{"formula": "cyclo[C(C(CH2)(CH3))CHCHC(CH3)CHCH]* + O* → cyclo[C(C(CH)(CH3))CHCHC(CH3)CHCH]* + OH* on Ru(0001)", "xc": "harmonic transition-state theory on r2SCAN+rVV10//rev-vdW-DF2", "remark": "the same calculation in rev-vdW-DF2 missed its lab check on barriers", "log₁₀(k_1/s⁻¹), forward step, per site with θ = 1 for each adsorbed reactant, T = 200 °C": -4.0, "log₁₀(k_1/s⁻¹), forward step, per site with θ = 1 for each adsorbed reactant, T = 300 °C": -0.9, "log₁₀(k_1/s⁻¹), forward step, per site with θ = 1 for each adsorbed reactant, T = 400 °C": 1.2, "base-10 logarithm of the per-site reverse rate constant in s⁻¹ at 300 °C and unit coverages": 3.3}